Sc3Zr3CuTe2 (P-62m) by r²SCAN → reflectance at 450 nm 46 %, reflectance at 550 nm 44 %, reflectance at 633 nm 52 %, reflectance at 650 nm 52 %